Calculated properties

Calculations on YLuAl2O6 (P-3m1, no. 164) with r²SCAN yield a volume of 11.5 Å³/atom.
With PBEsol, we obtain for BaSrPt$_2$As$_2$ (P$\bar{3}$m1, trigonal) an a of 4.270 Å, a c of 9.246 Å, a density ρ of 8.700 g/cm^3, a mean nearest-neighbor separation of 2.765 Å, a shortest Pt–neighbor distance in the first coordination shell of 2.466 Å and a maximum distance from Pt to its first-shell neighbors of 2.466 Å.
With SCAN, we obtain for ZrSi$_5$C$_3$Ge$_3$ (Pm, monoclinic) (under an applied pressure of 4 GPa) a DOS within ~0.4 eV of E$_F$ of 0.266 states/eV per atom.
Calculations on Ge$_3$Si$_3$N$_8$ (Imm2, orthorhombic) (sheared by +0.75% between the [001] and [010] axes) with PET-OMAD-S (machine-learned potential) yield a ΔE vs. the undeformed cell of 0.417 meV per atom and a shear component of the stress tensor of 1.968 GPa.
Calculations on GaAl$_3$O$_6$ (Pm, monoclinic) with rSCAN yield an orientationally averaged effective hole mass (harmonic average) of 0.818 m_e.
Calculations on ScCu$_2$AlO$_4$ (P$\bar{3}$m1, trigonal) with GW (G₀W₀@PBE) yield a calculated band gap of 3.15 eV.
Calculations on C15 NbCo$_2$ ((110) in-plane biaxial strain of -0.75%) with PBE yield a density ρ of 9.320 g/cm^3, a mean nearest-neighbor separation of 2.494 Å, a shortest Nb–neighbor distance in the first coordination shell of 2.760 Å, a maximum distance from Nb to its first-shell neighbors of 2.907 Å and a strain along the (110) plane normal of 0.583 %.
Calculations on Cs2CuGaCl6 (P-3m1) with PBEsol yield a volume of 26.5 Å³/atom.
Calculations on IrNi$_3$Si$_4$ (Pm, monoclinic) with PET-OMat-S (machine-learned potential) (remark: without LO-TO splitting) yield a maximum zone-center phonon frequency (no LO-TO splitting) of 422 cm-1.
With PBE, we obtain for Heusler VFe$_2$Al (-4.5% [001] uniaxial strain) a volume of 11.4 Å³/atom.
Calculations on YSc$_4$AlN$_6$ (Cm, monoclinic) with rSCAN (remark: doubtful: it includes the strain energy of another functional's geometry) yield an E$_{form}$ of -1.95 eV atom⁻¹.
Calculations on rock-salt silver(I) iodide with r²SCAN yield an isotropic Poisson ratio (VRH) of 0.362, a polycrystalline longitudinal elastic wave velocity v$_l$ of 2.848 km/s, a shear sound speed (polycrystalline) of 1.325 km/s and an elastic-constant Debye temperature T$_D$ of 145.1 K. As measured, AgI (phase not stated) has a longitudinal speed of sound of 2.29 km/s (298 K) and a transverse speed of sound of 0.88 km/s (298 K). As measured, AgI (wurtzite, P63mc) has a Poisson's ratio of 0.413 (298 K, Hill average of measured single-crystal constants, ultrasonic pulse). As measured, AgI (zincblende, F-43m) has a Debye temperature of 134 K.